DFT results

| Compound | Symmetry | Functional | Net moment [μB per atom] |
|---|---|---|---|
| ThNiGe | P6₃mc | PBE | 0.00 |
| ThTi2O6 | C2/c | r2SCAN | 0.00 |
| MnFe5As3 | Amm2 | PBE | 1.16 |
| MnSeO₄ | Cmcm | PBE | 0.00 |
| LuOCl | C2/m | r2SCAN+rVV10 | 0.00 |
| GeH₂Br₂ | P1 | r2SCAN+D4 | 0.00 |
| RuRe₃O₁₂ | P321 | r2SCAN | 0.00 |
| Mg(OH)2·H2O | C2 | r2SCAN+rVV10 | 0.00 |
| rhombohedral CsGeI₃ | - | r2SCAN | 0.00 |
| Ca₅Si₂N₆ | C2/m | r2SCAN | 0.00 |
| NbAl5 | P4/nmm | r2SCAN | 0.00 |
| AgAlP₂Se₆ | P3̄1c | r2SCAN+rVV10 | 0.00 |
| Na₂PtO₃ | C2/m | r2SCAN+rVV10 | 0.00 |
| Na₃V₄O₈ | Pmm2 | r2SCAN | 0.47 |
| Ba₂BiO₃I | P2₁/m | r2SCAN+rVV10 | 0.00 |
| Li₃Ca₂Cu₂As₃ | P6₃/mmc | r2SCAN+rVV10 | 0.00 |